Calculated properties

Calculations on Ni4Zn3Al (I4/mmm) (at p = 7.5 GPa) with PBEsol yield a density of states within about 0.2 eV of the Fermi level of 0.339 states/eV per atom.

With LDA, we obtain for CuAu-type NbIr (-0.5% axial strain in the [100] direction) a density of states within about 0.2 eV of the Fermi level of 0.794 states/eV per atom, a mean Fermi velocity of 6.362 10⁵ m/s, an energy relative to the unstrained cell of 0.449 meV/atom and a uniaxial stress, positive in tension of -1.835 GPa.